DFT results

At the HSE06 level, interstitial H in Sr6SeS5 (space group C2/m) shows a (+1/-1) CTL above the VBM of 2.13 eV and a (+1/-1) CTL below the CBM of 1.23 eV.

According to r2SCAN with HSE06 band edges, N on the O site (N_O) in BiMg₂O₆P (space group #62) (4c position, (x, y, z) = (0.26, 0.25, 0.31)) has a spectral width of the emission at T = 300 K (e⁻ capture, initial q = 0) of 0.78 eV.

According to r2SCAN, the (0 1 0) surface plane of yttrium rhodium oxide (YRhO₃) (space group #62) (terminated by half a plane of Rh over O) has a change in distance of the outermost Rh atoms from the slab midplane on relaxation of -0.24 Å.

According to r2SCAN with HSE06 band edges, a vacant Ca site (Va_Ca) in calcium thiocyanate (Ca(SCN)₂) (space group #15) has a (-1/-2) CTL above the VBM of 1.73 eV and a (-1/-2) CTL below the CBM of 2.86 eV.

According to DD-RSH-CAM, Sr on the B site (Sr_B) in h-boron nitride has a ZPL position for electron capture by a center of charge 0 of 3.64 eV, a relaxation energy E_rel (electron capture, initial charge 0) of 0.80 eV, a luminescence peak if a centre of charge 0 captures an electron radiatively of 2.84 eV and a spectral width of the emission at T = 300 K (e⁻ capture, initial q = 0) of 0.76 eV.

According to HSE06, the (011̄2) surface plane of zinc tungsten fluoride (ZnWF₆) (space group #148) (terminated by half a plane of F over 2 F and ZnW, from the bulk band edges) has an E_vac − E_VBM of 6.95 eV.

According to r2SCAN, the (1 1 0) surface plane of olivine-type ZnTm₂S₄ (terminated by 2 S over ZnS₂, from the bulk band edges) (remark: 4f levels left out) has an electron affinity of 3.95 eV.

According to r2SCAN+rVV10, the (0001) surface plane of molybdenum sulfide selenide (MoSeS) (space group #164) (terminated by Se over Mo) has a work of cleavage of 25.0 meV Å⁻² and a direction-averaged surface stress (tensile positive) of 0.0 N/m.